crystal, symmetry, theory, calculated largest energy gap near the Fermi level [eV], calculated E_LUMO − E_HOMO [eV]
Y2In3Al3N8, "P-4, tetragonal", DFT (PBEsol), 1.125, 1.125